Computed values

amorphous SiO2 (4.1 F nm⁻²), ligand transfer F* + SOCl2 → Cl* + SOFCl, which hands Cl to a top Si atom (originally bonded to 3 O and 1 F), surface unit cell of 1.45 nm² by r2SCAN+rVV10 (remark: one patch of a glass that a learned potential made; the surface is metastable, as it has a lower form) => TS Bader partial charge on the reacting Si atom 3.30 e, TS Bader partial charge on the reacting F atom -0.71 e, TS Bader partial charge on the reacting S atom 1.95 e, TS Bader partial charge on the reacting Cl atom -0.61 e